DFT results

HSE06+D3(BJ) run on triclinic As4Te3SeCl4 in P1 (remark: doubtful: the cell and its end members may not have kept one structure) finished: energy of mixing from AsSeCl and AsTeCl in the C2/m structure = 4.762 meV/atom